First-principles data

## AlCu in P4/mmm, no. 123
LAK results
c-axis resistivity–mean free path product: 7.630 10⁻¹⁶ Ω m²